Simulation summary

ordered Sn0.1Ge0.1Si0.8 (P1, triclinic), neutral Si-site vacancy (site 2 of 8), 30-atom supercell, elemental reference states; PBEsol; formation energy 2.24 eV